Computed values

BiSc2NaO6 in R3 by LAK (remark: doubtful) -> hole mass (harmonic mean over directions) 4.764 m_e
YInSc2N4 in P2/m by WC -> hole mass (harmonic mean over directions) 0.402 m_e
Ga4Ca2SO7 in R3m by r²SCAN+D3(BJ)-ATM -> hole mass (harmonic mean over directions) 0.873 m_e
BiRb2IO6 in Fm-3m by TASK (remark: doubtful) -> hole mass (harmonic mean over directions) 1.540 m_e
RbBaCO3F in P-6m2 by DFT-PBEsol (remark: doubtful) -> hole mass (harmonic mean over directions) 5.041 m_e
Zn4MgTe4S in I-4 by DFT (LDA) -> hole mass (harmonic mean over directions) 0.253 m_e